1. AsF6NiRb in No. 143: r²SCAN+rVV10 energy of formation -2.36 eV/atom
2. GaHfIrMg in No. 216: RPA@r²SCAN energy of formation -0.53 eV/atom
3. Mg6NbPb3Ti2 in No. 12: MACE-MPA-0 (machine-learned potential) energy of formation 0.06 eV/atom
4. SbTeY2 in No. 123: HSE06 energy of formation -1.51 eV/atom
5. In5NP4 in No. 160: vdW-DF3-opt1 (remark: doubtful: it includes the strain energy of another functional's geometry) energy of formation -0.07 eV/atom
6. CuNi2Si in P4/mmm: optB86b-vdW energy of formation -0.32 eV/atom
7. VW2 in No. 12: MS-B86bl (remark: doubtful: it includes the strain energy of another functional's geometry) energy of formation -0.12 eV/atom
8. NbSi in No. 62: r2SCAN energy of formation -0.59 eV/atom
9. Pd2S2IBr3 in Pm: LDA+SOC (remark: doubtful: it includes the strain energy of another functional's geometry) energy of formation -0.46 eV/atom
10. InGaAl2N4 in Amm2: LDA energy of formation -1.08 eV/atom
11. ordered Cd0.375Zn0.625S0.625Se0.375 in No. 156: PET-OMat-S+D3(BJ) (machine-learned potential) energy of formation -0.70 eV/atom
12. GePbPt2Ti2 in No. 160: rev-vdW-DF2 energy of formation -0.61 eV/atom
13. Lu2Se3 in No. 167: r2SCAN energy of formation -2.07 eV/atom
14. AsBr6K2Tl in No. 146: r2SCAN energy of formation -1.27 eV/atom
15. Ca2Ga2S5 in No. 164: r²SCAN+rVV10 (remark: doubtful: it includes the strain energy of another functional's geometry) energy of formation -1.53 eV/atom
16. ordered In0.6Ga0.2Al0.2N in No. 160: PBEsol energy of formation -0.31 eV/atom